DFT (PBEsol) gives B6As5Sb in Pm (-2% biaxial strain in the (100) plane) an electron effective mass of 0.30 m_e.
DFT (r2SCAN) gives GdInSe2 in R-3m an electron effective mass of 0.61 m_e.
hybrid DFT (HSE06) gives Li3CrH6 in C2/m an electron effective mass of 0.98 m_e.
hybrid DFT (HSE06) gives 1:2 ordered perovskite Ba3MgTa2O9 (at 3 GPa) an electron effective mass of 0.66 m_e.
DFT (r2SCAN) predicts that HfTi2Pt4Sb4 in Ama2 has an electron effective mass of 0.63 m_e.
DFT (PBEsol) gives SrPbSn2O6 in I-42m (+3% biaxial strain in the (100) plane) an electron effective mass of 0.45 m_e.
rVV10 gives NaLiTa2S4 in P-3m1 an electron effective mass of 0.55 m_e.
LMBJ gives Al6Ge5 in R-3c an electron effective mass of 0.23 m_e.
DFT (PBEsol) predicts that AgHgPS2O2 in C2 has an electron effective mass of 0.32 m_e.
r²SCAN+D3(BJ) gives SnO in Cmce an electron effective mass of 0.31 m_e.
r²SCAN+D3(BJ) predicts that InGeS3 in C2/m has an electron effective mass of 0.32 m_e.
TASK predicts that Li3N in P6/mmm (-2.4% biaxial strain in the (0001) plane) has an electron effective mass of 0.35 m_e.
DFT (r2SCAN) gives CdHgZn2S4 in P1 an electron effective mass of 0.14 m_e.
DFT (PBEsol) predicts that KNiSbBr2Cl4 in C2 (remark: doubtful) has an electron effective mass of 3.63 m_e.
rVV10 predicts that C10H14O4Pt in P-1 (remark: doubtful) has an electron effective mass of 2.79 m_e.
hybrid DFT (HSE06) predicts that KO in Cmce (+1.5% uniaxial strain along [100], other dimensions held) has an electron effective mass of 1.11 m_e.
DFT (r2SCAN) predicts that Ag2Cr2O7 in C2/m (remark: doubtful) has an electron effective mass of 1.28 m_e.
WC predicts that Cd3Zn2Se2Te3 in R3m has an electron effective mass of 0.06 m_e.
SCAN predicts that LaBiCu2O4 in P-3m1 (on the lattice of LaYCu2O4) has an electron effective mass of 0.78 m_e.
DFT (PBEsol) gives BaCaCdP2 in Cmc2_1 (on the lattice of BaCaZnP2) an electron effective mass of 0.36 m_e.
r²SCAN+rVV10 gives GeSb4Se7 in P-3m1 (remark: doubtful: the gap is so narrow that the bands may be inverted) an electron effective mass of 0.14 m_e.
DFT (PBEsol) predicts that CdPbSSe in R3m has an electron effective mass of 0.21 m_e.
TASK gives Bi2VAsO8 in I-4 an electron effective mass of 2.39 m_e.
vdW-DF3-opt2 predicts that Ag2Al2SeS3 in C2/m has an electron effective mass of 0.47 m_e.